First-principles data

We ran r²SCAN+rVV10 on Si2H6 on the silanol-free α-quartz SiO2(0001) surface terminated by Si–O–Si bridges (coverage 0.70 × 10¹⁴ cm⁻², molecular state) and found that its adsorbate-induced shift of the vacuum level is 0.02 eV.
We ran r²SCAN+rVV10 on atomic Cl adsorbed on Si(100)-(2×1), with one Cl on each dimer atom (areal density of adsorbates: 0.85 nm⁻²) (remark: a bond of the surface opens) and found that its adsorbate-induced shift of the vacuum level is -0.06 eV and its modulus of the adsorbate's Hirshfeld-projected spin magnetic moment is 0.01 Bohr magnetons.